ωB97X-D3(BJ) run on the gas-phase insertion GeH4 + GeH2 → GeH3GeH3 finished: Hirshfeld charge on the Ge at the reaction site in the product = 0.18 e